crystal, system, method, remark, electron barrier with polarization pointing away from the electrode minus that with it pointing toward the electrode [eV]
polar Pca2_1 ZrO2(001) slab between the Ti faces of two TiN(111) electrodes shorted together, "8 cation planes thick, rock-salt TiN strained to fit the film, abrupt single-domain model, polarization counted from cubic fluorite, with 1/2 F added for each outermost cation at its top interface, at the bottom electrode", RPBE on r2SCAN+rVV10 geometries, "the same calculation in r2SCAN+rVV10 missed its lab check; a band edge is near the Fermi level in r2SCAN+rVV10, so carriers may spill into the film; electrons in the film probably pin an interface's barrier; includes any change in the interface's bonding", 0.53
polar Pca2_1 Hf0.5Zr0.5O2(001) slab between the Ti faces of two TiN(111) electrodes shorted together, "8 cation planes thick, ordered alloy, rock-salt TiN strained to fit the film, abrupt single-domain model, polarization counted from cubic fluorite, with 1 O removed for each outermost cation at its top interface, at the top electrode", LDA on r2SCAN+rVV10 geometries, "the same calculation in r2SCAN+rVV10 missed its lab check; a band edge is near the Fermi level in r2SCAN+rVV10, so carriers may spill into the film; electrons in the film probably pin an interface's barrier; includes any change in the interface's bonding", 0.75
"shorted Hf0.5Zr0.5O2-based FeCAP (Pca21 phase, (111) orientation) with Ir(111) electrodes", "10 cation layers, ordered cation arrangement, fcc iridium pseudomorphic to the film, single ferroelectric domain, abrupt junctions, P relative to centrosymmetric cubic fluorite", PBEsol with a finer k-mesh on r2SCAN+rVV10 geometries, the same calculation in r2SCAN+rVV10 missed its lab check; includes any change in the interface's bonding, -0.13
a shorted capacitor of polar (Pca21) HfO2 (001) between Si-ended MoSi2(001) electrodes, "8 cation planes thick, tetragonal MoSi2 strained to fit the film, abrupt single-domain model, polarization counted from cubic fluorite", RPBE on r2SCAN+rVV10 geometries, the same calculation in r2SCAN+rVV10 missed its lab check; includes any change in the interface's bonding, -0.93
"Mo/o-Hf0.5Zr0.5O2/Mo stack in short circuit ((001)-oriented Pca2_1 film, (110)-oriented metal)", "8 cation planes thick, ordered alloy, bcc Mo strained to fit the film, abrupt single-domain model, polarization counted from cubic fluorite, with Ru in place of the metal of the electrode's first plane at its top interface, at the top electrode", TASK on r2SCAN+rVV10 geometries, the same calculation in r2SCAN+rVV10 missed its lab check; an electrode reconstructed; includes any change in the interface's bonding, -0.79
"W/o-Hf0.5Zr0.5O2/W stack in short circuit ((001)-oriented Pca2_1 film, (110)-oriented metal)", "8-cation-layer monodomain film, cation-ordered, biaxially strained by -1%, sharp interfaces, bcc W electrodes strained to the film lattice, P referenced to cubic fluorite", TASK on r2SCAN+rVV10 geometries, the same calculation in r2SCAN+rVV10 missed its lab check; includes any change in the interface's bonding, -0.43
shorted thin-film capacitor of wurtzite-structured AlN(0001) with Ti-terminated TiN(111) as top and bottom electrodes, "8 cation planes thick, rock-salt TiN strained to fit the film, abrupt single-domain model, with 1/3 N added for each outermost cation at its top interface, at the bottom electrode", RPBE on r2SCAN+rVV10 geometries, the same calculation in r2SCAN+rVV10 missed its lab check; includes any change in the interface's bonding, -0.33